DFT results

compound & space group & case & theory & remark & result \\
\hline
CsKNa2Te2 & C2/m & - & DD-r2SCANH & - & computed widest DOS gap near the Fermi level E$_F$ 3.663 eV; computed gap between the highest occupied and lowest unoccupied levels 3.663 eV \\
Mg$_2$ZnBN$_3$ & P6$_3$/mmc, #194 & - & r2SCAN+rVV10 & - & computed widest DOS gap near the Fermi level E$_F$ 1.207 eV; computed gap between the highest occupied and lowest unoccupied levels 1.207 eV \\
Al$_2$SnO$_5$ & Cmcm, #63 & neutral Sn vacancy defect, 48 atoms/cell & HSE06 & - & computed widest DOS gap near the Fermi level E$_F$ 2.233 eV; computed gap between the highest occupied and lowest unoccupied levels 2.233 eV \\
CdHg$_2$S$_3$ & Cmc2$_1$, #36 & substitutional Ag impurity at the Hg site, sublattice concentration 1/12 & HSE06 & - & computed widest DOS gap near the Fermi level E$_F$ 0.974 eV; computed gap between the highest occupied and lowest unoccupied levels 0.000 eV \\
Cu$_2$HgBr$_3$I & P1, #1 & - & HSE06 & - & computed widest DOS gap near the Fermi level E$_F$ 1.596 eV; computed gap between the highest occupied and lowest unoccupied levels 1.596 eV \\
HfMoO4 & I41/amd & Bi substituting for Mo, 1 in 4 & SOGGA & doubtful & computed widest DOS gap near the Fermi level E$_F$ 0.409 eV \\
LiCNS & Pnma & Te substituting for S, 1 in 16 & EV93 & - & computed widest DOS gap near the Fermi level E$_F$ 3.456 eV; computed gap between the highest occupied and lowest unoccupied levels 3.456 eV \\
Ca$_2$VMnO$_7$ & Cm, #8 & - & DSH & - & computed widest DOS gap near the Fermi level E$_F$ 5.005 eV; computed gap between the highest occupied and lowest unoccupied levels 5.005 eV; highest spin magnetic moment among all atomic sites 2.035 Bohr magnetons \\
ordered Ga$_{0.75}$Al$_{0.25}$P & I2$_1$2$_1$2$_1$, #24 & - & HSE06 & - & computed widest DOS gap near the Fermi level E$_F$ 2.292 eV; computed gap between the highest occupied and lowest unoccupied levels 2.292 eV \\
ScIn$_2$N$_3$ & Cc, #9 & - & HISS & - & computed widest DOS gap near the Fermi level E$_F$ 2.997 eV; computed gap between the highest occupied and lowest unoccupied levels 2.997 eV \\
In$_2$Ga$_3$Al$_2$N$_7$ & Cm, #8 & substitutional C impurity at the N site (next to 3 Al and 1 Ga), sublattice concentration 1/21 & HSE06 & doubtful & computed widest DOS gap near the Fermi level E$_F$ 1.112 eV \\
CsNaPtAs$_2$ & C2/c, #15 & - & HSE06 & - & computed widest DOS gap near the Fermi level E$_F$ 1.283 eV; computed gap between the highest occupied and lowest unoccupied levels 1.283 eV \\